Calculated properties

Compound, Case, Method, Remark, Result
gas-phase dissociative ionization e⁻ + PhEt → CH2Ph + CH3⁺ + 2 e⁻, parent molecule: ethylbenzene, ωB97M-V//ωB97X-D3(BJ), -, reaction threshold energy from thermochemistry at 0 K 13.06 eV
Be(Hf) substitutional point defect at the 180° domain wall with (010) wall plane in FE orthorhombic Pca2_1 Hf₀.₅Zr₀.₅O₂, "Pbca-type DW (tetragonal-mode reversal, no polar-layer shift), alternating (001) cation planes, charge state -2, defect site (0, 0, 0) of the nonpolar parent, 53 Å² of DW per defect, DW migration with O crossing the cation plane", HSE06 on r2SCAN+rVV10 geometries, not checked against measurements, "domain-wall propagation barrier in the absence of the defect, at equal wall area 0.849 eV"
a-SiO₂ in the dried state (surface concentration of free OH: 1.4/nm²) with Si sites that are strained and exposed, "MoO2Cl2 adsorbed on a full inhibitor layer of aniline (bound by aniline → C6H6N* + H*; 1.4 per nm²), less one molecule per cell,, slab cell with a surface area of 1.45 nm²", transition-state theory on r2SCAN+rVV10, not checked against measurements; one patch of a glass that a learned potential made; the slab has a lower form; with estimated vibrations, Arrhenius desorption activation energy of the intact molecule at 400 °C 0.71 eV; log10(ν_des / s⁻¹) for desorption of the intact molecule at 400 °C 17.3; log10 of the molecular desorption rate constant in s⁻¹ at 250 °C 10.4; log10 of the molecular desorption rate constant in s⁻¹ at 400 °C 12.0; log10 of the molecular desorption rate constant in s⁻¹ at 550 °C 12.9
"O-terminated TiN(111) (1 ML of O on the sites of the next N layer, with H on one third of the O atoms)", "Br atom (no bond to the surface; accepting 2 H bonds from O) of reacted HBr (split into Br (with no bond to the surface) and H (on O)), θ = 1.08 nm⁻²", PBEsol ΔSCF on r2SCAN+rVV10 geometries, "its lab check passed, but had no case like this; an idealized termination; other products may be lower", "binding energy of the Br 3d5/2 photoemission line (zero at the Fermi level, calibrated using one measured line) 68.01 eV"
AlMe2(OiPr) adsorbed on bare InP(110), molecularly adsorbed at 0.68 per nm², rev-vdW-DF2//r2SCAN+rVV10, "the same calculation in r2SCAN+rVV10 missed its lab check; counts from the monomer, though the vapour can be largely dimers", adsorption energy E_ads (negative = exothermic) -1.63 eV
amorphous InGaZnO4 with 6.9 OH per nm², "C atom (in C5H8InO3; bonded to 3 H and C; one of 2 alike) of the adsorbed product of the step O-In(acac)2* + H2O → O-In(OH)(acac)* + Hacac (earlier: In(acac)3 binds at O-H and loses acac as Hacac), coverage 0.86 per nm²", PBEsol ΔSCF on r2SCAN+rVV10 geometries, "not checked against measurements; one small patch, and a learned potential made the glass; the surface is metastable, as it has a lower form; the product may have lower forms", core-level C 1s binding-energy shift (relative to C bonded to 3 H and C in gaseous In(acac)3) -0.78 eV
gas-phase dissociation SnH2(NMe2)⁻ → SnH(NMe2) + H⁻, -, ωB97M-V//ωB97X-D3(BJ), not checked against measurements, fragmentation energy at 0 K 2.61 eV
CH₃CCH + O → CH₂CCH + OH reaction with all species adsorbed on Mo(110), -, harmonic transition-state theory on RPBE//rev-vdW-DF2, -, "log₁₀(k1/s⁻¹), forward step, per site with θ = 1 for each adsorbed reactant, T = 200 °C -5.4; log₁₀(k1/s⁻¹), forward step, per site with θ = 1 for each adsorbed reactant, T = 300 °C -2.3; log₁₀(k1/s⁻¹), forward step, per site with θ = 1 for each adsorbed reactant, T = 400 °C 0.0; log10 of the site-normalized backward rate constant in s⁻¹ at unit coverages, 300 °C 9.2"